Calculated properties

r2SCAN run on Sc5Zr4Ag (space group P4/mmm) finished: mean Bader basin volume V_Bader of Sc = 14.6 Å^3, mean Bader basin volume V_Bader of Zr = 32.4 Å^3, mean Bader basin volume V_Bader of Ag = 27.6 Å^3
r2SCAN run on MgNiAl5 (space group P4/mmm) finished: mean Bader basin volume V_Bader of Mg = 5.7 Å^3, mean Bader basin volume V_Bader of Ni = 29.2 Å^3, mean Bader basin volume V_Bader of Al = 15.6 Å^3
r2SCAN run on Cu6Zn5In (space group Cmmm) finished: mean Bader basin volume V_Bader of Cu = 13.0 Å^3, mean Bader basin volume V_Bader of Zn = 12.5 Å^3, mean Bader basin volume V_Bader of In = 16.7 Å^3
r2SCAN run on Pd4CuSn (space group C2/m) finished: mean Bader basin volume V_Bader of Pd = 16.0 Å^3, mean Bader basin volume V_Bader of Cu = 11.7 Å^3, mean Bader basin volume V_Bader of Sn = 15.3 Å^3
r2SCAN+rVV10 run on Bi2HfS5 (space group Cmcm) finished: mean Bader basin volume V_Bader of Bi = 22.3 Å^3, mean Bader basin volume V_Bader of Hf = 13.0 Å^3, mean Bader basin volume V_Bader of S = 31.5 Å^3
r2SCAN run on Li7CoN4 (space group P4_2/nmc) finished: mean Bader basin volume V_Bader of Li = 3.0 Å^3, mean Bader basin volume V_Bader of Co = 9.1 Å^3, mean Bader basin volume V_Bader of N = 18.9 Å^3
r2SCAN+rVV10 run on V(SH)S (space group P2_1/m) finished: mean Bader basin volume V_Bader of V = 9.6 Å^3, mean Bader basin volume V_Bader of H = 6.2 Å^3, mean Bader basin volume V_Bader of S = 25.5 Å^3
r2SCAN run on La2Pt4AgGe3 (space group P-4m2) finished: mean Bader basin volume V_Bader of La = 21.1 Å^3, mean Bader basin volume V_Bader of Pt = 22.9 Å^3, mean Bader basin volume V_Bader of Ag = 17.4 Å^3, mean Bader basin volume V_Bader of Ge = 15.8 Å^3